First-principles data

Calculations on indium manganese chloride (InMnCl₃) in R3m, no. 160 with PBE (remark: not the ground state; doubtful) yield an electron effective mass m* of 1.39 m₀.
Calculations on ZrSiO₄ (zirconium silicate) in P4/nbm, no. 125 with LDA (remark: doubtful) yield a reciprocal of the direction-averaged inverse hole effective mass of 1.865 m₀.
With PBEsol, we obtain for aluminum gallium selenide (AlGaSe₃) in C2/m, no. 12 a density of 4.928 g/cm3, an avg. NN distance rNN of 2.428 angstrom, a cell length a of 16.40 angstrom, a b-axis length of 3.818 angstrom, a lattice parameter c of 7.359 angstrom and a conventional unit-cell parameter β of 102.7 °.
With PBE+D3(BJ), we obtain for 3R-niobium disulfide an elastic modulus C13 of 10.75 GPa, an elastic modulus C33 of 63.24 GPa, an elastic modulus C44 of 12.86 GPa and a Hill-averaged Poisson ratio of 0.264.
Calculations on titanium chromium carbide (Ti₄CrC₅) in R3̄m, no. 166 (-1% equibiaxial strain in (0001)) with PBE yield a density of states within about 0.2 eV of the Fermi energy of 0.265 states/eV per atom, an electron spin polarization in an energy window around EF of 5.03 %, a maximum atom-resolved spin moment of 0.280 μ_B, a strain energy of 3.361 meV per atom and a half-trace of the in-plane stress tensor (compression negative) of -5.729 GPa.
Calculations on vanadium molybdenum chromium nitride (VMo₂CrN₄) in P6̄m2, no. 187 with r²SCAN (remark: doubtful: it includes the strain energy of another functional's geometry) yield a heat of formation of -0.7 eV per atom.
With LAK, we obtain for bismuth iron aluminum oxide (Bi₂FeAlO₆) in P4/mmm, no. 123 (remark: doubtful) a maximum atom-resolved spin moment of 4.070 μ_B.
With PBE, we obtain for ordered Sn₀.₂Si₀.₈C in Imm2, no. 44 (-1.5% equibiaxial strain in (001)) a strain energy of 6.327 meV per atom and a half-trace of the in-plane stress tensor (compression negative) of -5.930 GPa.
With B3PW91, we obtain for TlCl (thallium chloride) in Pm3̄m, no. 221 a computed min. direct gap of 2.979 eV. Experiment gives TlCl (Pm-3m) a smallest direct gap of 3.41 eV (CsCl structure, 4.2 K, X6+ to X6-).
Calculations on tantalum niobium oxide (TaNbO₅) in P2₁/m, no. 11 (-1.2% uniaxial strain parallel to [010]) with HSE06@PBE yield a computed min. direct gap of 4.723 eV.
Calculations on an atomically thin sheet of ordered SiAs₀.₅P₀.₅ (ε_biax = +1% in plane) with HSE06@PBE yield a computed band gap Eg of 2.4 eV.
Calculations on ordered Ge₀.₂₅Si₀.₇₅ in C2/m, no. 12 (at p = 3 GPa) with r²SCAN yield a maximum first-shell Ge–neighbour separation r_max of 2.414 angstrom and a volume change of -3.030 %.